BiF3Sc2 (space group P63/mmc) | r2SCAN+rVV10 | formation energy -2.90 eV per atom
Bi2Mn3Si (space group Amm2) | r2SCAN+rVV10 | computed band gap 0.00 eV
Cu2NiO5Te (space group C2/m) | r2SCAN+U | volume 12.8 Å³ per atom
Bi2CaS6Zr (space group C2) | r²SCAN | volume 26.6 Å³ per atom
Au3O6Y (space group P2/m) | r²SCAN | computed least direct gap 1.59 eV
rock salt lithium fluoride | r²SCAN | bulk modulus 78 GPa [experimental value: bulk modulus 69.58 GPa (NaCl structure, 298 K, from single-crystal elastic constants)]
NbS5Y2 (space group Pnnm) | r2SCAN+rVV10 | computed band gap 0.06 eV
B12Ba3O2 (space group I4/mmm) | r²SCAN | net magnetic moment 0.00 μB per atom